Calculations on the (0001) surface of HfGe2 in P6222 (21.0 Å film) with DFT-LDA yield a mean density of states in a window of roughly ±0.2 eV centred on EF of 0.460 states/eV per atom.
Calculations on NbRu2RhAl2 in P4mm with GAM yield a mean density of states in a window of roughly ±0.2 eV centred on EF of 0.494 states/eV per atom.
With WC, we obtain for Lu substituting for Ba in NiAs-type BaO in P63/mmc (12.5% Lu) (remark: doubtful) a net spin magnetization integrated over the cell of 0.312 μ_B and a max. atomic spin moment ms of 0.010 μ_B.
Calculations on a neutral Pd vacancy in Sc3Pd2Ge4 in C2/m (27-atom cell) with r²SCAN yield a mean density of states in a window of roughly ±0.4 eV centred on EF of 0.400 states/eV per atom.
With vdW-DF-cx, we obtain for Vac_{Ti}⁰ in TiNbW4N6 in Pmm2 (periodic cell with 48 atoms) a mean density of states in a window of roughly ±0.4 eV centred on EF of 0.365 states/eV per atom.
Calculations on a (010) slab of Ba2AuSe in Pmmn (d_slab = 13.1 Å) with r²SCAN yield a mean density of states in a window of roughly ±0.2 eV centred on EF of 0.679 states/eV per atom.
Calculations on Au_{Pt} in Ca2PtSi in R3m (1 in every 7 substituted) with r²SCAN yield a cell length a of 4.199 Å, a c of 22.73 Å, an average nearest-neighbor distance at the 3-coordinate dopant site of 2.494 Å and a relative change in volume per atom of 0.768 %.
Calculations on a (001) slab of RbSmC2O6 in C2/c (d_slab = 10.0 Å) with GGA-PBEsol yield a mean density of states in a window of roughly ±0.2 eV centred on EF of 0.728 states/eV per atom, a spin polarisation of the electronic states near the Fermi level of 100 % and a max. atomic spin moment ms of 5.019 μ_B.
Calculations on TaWCN in P-6m2 with GGA-PBEsol yield an elastic stiffness c33 of 843.9 GPa, an elastic stiffness c44 of 250.4 GPa, a VRH Poisson's ratio of 0.227, a polycrystalline P-wave velocity of 6.730 km/s, a transverse sound velocity vt of the polycrystalline aggregate of 4.000 km/s and a Debye temperature (elastic) of 601.6 K.
With GGA-PBEsol, we obtain for Cd_{In} (site 1 of 2) in In2GaAlAs4 in P3m1 (1 in every 8 substituted) an energy of substitution of 0.62 eV.
Calculations on Va_{V}⁰ in LaV2Si2C in P4/mmm (periodic cell with 24 atoms) with MS1 yield a spin polarisation of the electronic states near the Fermi level of 6.16 %, a net spin magnetization integrated over the cell of 5.262 μ_B and a max. atomic spin moment ms of 0.844 μ_B.
With optB86b-vdW, we obtain for As_{Si} (site 5 of 5) in SnSi4 in I-4m2 (1 in every 40 substituted) a calculated HOMO-LUMO gap of 0.000 eV.
With GGA-PBEsol, we obtain for a (111) slab of tantalum dihydride in Fm-3m (d_slab = 10.4 Å) a mean density of states in a window of roughly ±0.2 eV centred on EF of 0.448 states/eV per atom.
With GGA-PBEsol, we obtain for Pb4SnZnTe6 in P1 a cell length a of 4.480 Å, a cell length b of 9.131 Å and a c of 9.936 Å.
With LAK, we obtain for TeSeO4 in Pmc21 a 50th-percentile optical transition energy of 7.397 eV.
Calculations on the (10-10) surface of Ta2RuFe3 in P63/mmc (12.4 Å film) with HSE yield a mean density of states in a window of roughly ±0.2 eV centred on EF of 0.562 states/eV per atom, a spin polarisation of the electronic states near the Fermi level of 6.74 % and a max. atomic spin moment ms of 3.428 μ_B.
With HSE12s+SOC, we obtain for a (010) slab of InTeS in Cmcm (d_slab = 13.8 Å) a calculated band gap of 0.00 eV.
Calculations on a neutral Te-on-In antisite in Ni2InTe in Pbcm (32-atom cell) with r²SCAN yield a mean outward NN displacement Δr around the defect of -0.080 Å and a largest displacement of a host atom of 0.117 Å.
Calculations on a (101) slab of silver tetrabromomercurate(II) in I-42m (d_slab = 5.4 Å) with DFT-LDA yield an ionization energy of 6.60 eV.
With r²SCAN+SOC, we obtain for a neutral Ga vacancy (4-fold site) in Ba2In5Ga3 in P-4m2 (30-atom cell, from the pure elements) (remark: doubtful: it includes the strain energy of another functional's geometry) a defect formation energy of 0.54 eV.
Calculations on a (001) slab of Cu2InSi in P21/m (d_slab = 12.5 Å) with r²SCAN yield a mean NN distance of 2.460 Å, a z_max − z_min of the slab's atomic positions of 11.05 Å and a min. internuclear distance of 2.373 Å.
Calculations on Vac_{Mg}⁰ in BaMgAg in I4/mmm (periodic cell with 30 atoms) with HSE03 yield a mean density of states in a window of roughly ±0.4 eV centred on EF of 0.674 states/eV per atom.
Calculations on GdCuO3 in R-3c with GGA-PBEsol yield a mean density of states in a window of roughly ±0.4 eV centred on EF of 0.275 states/eV per atom, a spin polarisation of the electronic states near the Fermi level of -1.86 % and a max. atomic spin moment ms of 6.862 μ_B.
Calculations on CuPd7Ag10 in Cm (middle pair) with HSE (remark: doubtful: it includes the strain energy of another functional's geometry) yield a pair interaction energy E_int (negative values indicate attraction) of 0.093 eV.